Simulation summary

HSE06 predicts that W on In's site next to interstitial F in InGaZnO4 (space group P2/m) (with its cations ordered, on the In site with 6 O neighbours at a mean 2.19 Å, net spin 0 μB at charge +2 and 1 μB at charge +1, in a metastable form at charge +1) has a mass-weighted atomic displacement between the relaxed +2 and +1 charge states of 2.77 amu^½ Å and a max. atomic displacement, +2/+1 of 0.15 angstrom. HSE06 predicts that an Al-on-As antisite (AlAs) in aluminum arsenide (net spin moment: 2 μB for charge +2, 3 μB for charge +1) (remark: one charge is never the lowest (negative U)) has a mass-weighted atomic displacement between the relaxed +2 and +1 charge states of 3.50 amu^½ Å and a max. atomic displacement, +2/+1 of 0.53 angstrom. HSE06 predicts that a Cu dopant on a La site (CuLa) in hexagonal lanthana (net spin moment: 1 μB for charge -1, 0 μB for charge -2) (remark: it has rearranged away from the named sites) has a mass-weighted atomic displacement between the relaxed -1 and -2 charge states of 7.83 amu^½ Å and a max. atomic displacement, -1/-2 of 1.13 angstrom. HSE06 gives vacant As site near the boundary between HfO$_{2}$ and GaAs(110) (site 0.9 Å inside GaAs from interface 1, where the upper (110) face of GaAs meets HfO$_{2}$, with 3 Ga and 1 Hf nearest neighbours) (remark: one site in one model; one charge is only metastable; includes a wider rearrangement of the stack; not converged with the cell's size; this method missed its lab check; includes rebonding) a ΔQ between the relaxed geometries of charge states +3 and +1 of 30.5 amu^½ Å. HISS predicts that a F dopant on an O site (FO) in HZO (space group Pc) (O site, 1 Hf + 2 Zr neighbours at a mean 2.11 Å, net moment 0 μB at charge +1 and 1 μB at charge 0, metastable form at charge +1) has a mass-weighted atomic displacement between the relaxed +1 and 0 charge states of 1.63 amu^½ Å and a max. atomic displacement, +1/0 of 0.15 angstrom. HISS predicts that an Al dopant on a Ti site (AlTi) in antiferrodistortive STO (net spin moment: 2 μB for charge +1, 1 μB for charge 0) (remark: one charge is never the lowest (negative U); depends on the cell's size; may include a distortion of the host itself) has a mass-weighted atomic displacement between the relaxed +1 and 0 charge states of 2.76 amu^½ Å and a max. atomic displacement, +1/0 of 0.18 angstrom. HSE06 gives an As–vacancy defect pair (AsSi–VSi) in 4H-silicon carbide (space group P6$_{3}$mc) (Si(k) and Si(k) sites, total magnetization 2 μ_B (q = -1) and 1 μ_B (q = -2)) (remark: the spin is unsure) a mass-weighted atomic displacement between the relaxed -1 and -2 charge states of 0.73 amu^½ Å and a max. atomic displacement, -1/-2 of 0.07 angstrom. HSE06 gives an As dopant on an O site (AsO) in monoclinic zirconium dioxide (space group P2$_{1}$/c) (4-fold Zr-coordinated O site, mean distance 2.21 Å, total magnetic moment 0 μB for q = +3 and 1 μB for q = +2, metastable configuration for q = +2) (remark: it has rearranged away from the named sites; one charge is never the lowest (negative U)) a mass-weighted atomic displacement between the relaxed +3 and +2 charge states of 1.80 amu^½ Å and a max. atomic displacement, +3/+2 of 0.13 angstrom. DD-r²SCAN gives a Ge–vacancy defect pair (GeAl–VO) in α-aluminum oxide (net spin moment: 1 μB for charge -2, 0 μB for charge -3) (remark: the same atoms are lower as another defect; a lower electronic state was found) a mass-weighted atomic displacement between the relaxed -2 and -3 charge states of 2.62 amu^½ Å and a max. atomic displacement, -2/-3 of 0.22 angstrom. DD-r²SCAN predicts that an As dopant on an Al site (AsAl) in aluminum nitride (net spin moment: 1 μB for charge -3, 0 μB for charge -4) (remark: one charge is never the lowest (negative U); an unsure charge correction) has a mass-weighted atomic displacement between the relaxed -3 and -4 charge states of 1.74 amu^½ Å and a max. atomic displacement, -3/-4 of 0.21 angstrom. r²SCAN gives a Ti dopant on an In site (TiIn) in indium(III) phosphide (net spin moment: 0 μB for charge +1, 1 μB for charge 0) a mass-weighted atomic displacement between the relaxed +1 and 0 charge states of 1.35 amu^½ Å and a max. atomic displacement, +1/0 of 0.05 angstrom. HISS predicts that W on Hf's site in HfO2 (space group Pca21) (net spin 0 μB at charge -4 and 1 μB at charge -5) (remark: one charge is never the lowest (negative U); an unsure charge correction) has a mass-weighted atomic displacement between the relaxed -4 and -5 charge states of 3.17 amu^½ Å and a max. atomic displacement, -4/-5 of 0.18 angstrom. DD-r²SCAN gives a C–vacancy defect pair (CO–VO) in quartz (silicon dioxide) (space group P3$_{2}$21) (net spin moment: 2 μB for charge 0, 1 μB for charge -1) (remark: the spin is unsure) a mass-weighted atomic displacement between the relaxed 0 and -1 charge states of 1.54 amu^½ Å and a max. atomic displacement, 0/-1 of 0.10 angstrom. r²SCAN predicts that a Zn–vacancy defect pair (ZnGa–VAs) in gallium(III) arsenide (net spin moment: 1 μB for charge -1, 0 μB for charge -2) (remark: one charge is never the lowest (negative U)) has a mass-weighted atomic displacement between the relaxed -1 and -2 charge states of 8.23 amu^½ Å and a max. atomic displacement, -1/-2 of 0.72 angstrom. HSE06 predicts that S on O's site next to a vacancy of Ga in β-Ga2O3 (space group C2/m) (on the Ga site with 4 O neighbours at a mean 1.84 Å and the O site with 4 Ga neighbours at a mean 2.01 Å, net spin 1 μB at charge +2 and 0 μB at charge +1, in a metastable form at charge +2 and +1) (remark: it has rearranged away from the named sites; one charge is never the lowest (negative U); the same atoms are lower as another defect) has a mass-weighted atomic displacement between the relaxed +2 and +1 charge states of 2.73 amu^½ Å and a max. atomic displacement, +2/+1 of 0.17 angstrom. HISS gives a P dopant on a Si site (PSi) in sinoite (disilicon dinitride oxide) (net spin moment: 0 μB for charge -1, 1 μB for charge -2) (remark: it has rearranged away from the named sites; one charge is never the lowest (negative U)) a mass-weighted atomic displacement between the relaxed -1 and -2 charge states of 4.79 amu^½ Å and a max. atomic displacement, -1/-2 of 0.63 angstrom.